DFT results

DFT (LDA) predicts that Pb₂SnS₂Se [Imm2, No. 44] (+3% biaxial strain in the (001) plane, other dimensions held) has a ΔE vs. the undeformed cell of 19.27 meV atom⁻¹ and a mean in-plane normal stress in the tension-positive convention of 3.811 GPa.